First-principles data

Hg2ZnSTe2 (space group #119) / PBEsol / heat of formation: -0.2 eV/atom
Cs2SnF6 (space group P-3m1) / SevenNet-l3i5 (machine-learned potential) / heat of formation: -2.8 eV/atom
CaLaAgSe3 (space group P21/m) / r2SCAN / heat of formation: -1.7 eV/atom
Mg5SSe4 (space group I-4) / PBEsol+D3(BJ) (remark: doubtful: it includes the strain energy of another functional's geometry) / heat of formation: -1.2 eV/atom
BaTiO3 (space group #20) / vdW-DF-C09 (remark: doubtful: it includes the strain energy of another functional's geometry) / heat of formation: -3.5 eV/atom; vs measured: BaTiO3 (P4mm): formation enthalpy = -394.8 kcal/mol
Ca3Pd2Au7 (space group #12) / r2SCAN+SOC (remark: doubtful: it includes the strain energy of another functional's geometry) / heat of formation: -0.6 eV/atom
YPd3Ga4 (space group #123) / optB86b-vdW (remark: doubtful: it includes the strain energy of another functional's geometry) / heat of formation: -0.6 eV/atom
Mg2Rh5B4 (space group #69) / HSE06 / heat of formation: -0.6 eV/atom
La2ZnPtO6 (space group #148) / r2SCAN / heat of formation: -2.4 eV/atom
Hf3NbN4 (space group #15) / OFR2 (remark: doubtful: it includes the strain energy of another functional's geometry) / heat of formation: -1.8 eV/atom
ZnSe (space group #59) / PBEsol / heat of formation: -0.6 eV/atom; vs measured: ZnSe (F-43m): formation enthalpy = -0.8447 eV/atom (298 K)
Sc4Mo4B3C3 (space group P-1) / HSE06 / heat of formation: -0.4 eV/atom
In2AuCoSb2 (space group R-3m) / PBEsol / heat of formation: -0.1 eV/atom
β-MgMoO4 / HSE06 (remark: doubtful: it includes the strain energy of another functional's geometry) / heat of formation: -2.4 eV/atom; vs measured: formation enthalpy = -329.9 kcal/mol (298 K)
LaAuSi (space group P-6m2) / PET-OMat-S (machine-learned potential) / heat of formation: -0.9 eV/atom
YBO2Se (space group #36) / PBEsol / heat of formation: -2.5 eV/atom
Sc2InN3 (space group Cmcm) / HSE06 / heat of formation: -1.3 eV/atom
SnPb2Si3C4Ge2 (space group #1) / PET-OMat-S (machine-learned potential) / heat of formation: 0.6 eV/atom
Ta5Rh4Pt (space group #123) / HSE06 (remark: doubtful: it includes the strain energy of another functional's geometry) / heat of formation: -0.6 eV/atom
Au2Rh2Ge2Se5S3 (space group #8) / MACE-MPA-0 (machine-learned potential) / heat of formation: -0.3 eV/atom
Sn2TaSe6 (space group R-3) / LDA (remark: doubtful: it includes the strain energy of another functional's geometry) / heat of formation: -0.4 eV/atom
WMoO6 (space group Pm) / r2SCAN+rVV10 / heat of formation: -2.2 eV/atom
UB2C (space group Pmma) / r2SCAN / heat of formation: -0.5 eV/atom
Sn5Se7 (space group #12) / LDA / heat of formation: -0.3 eV/atom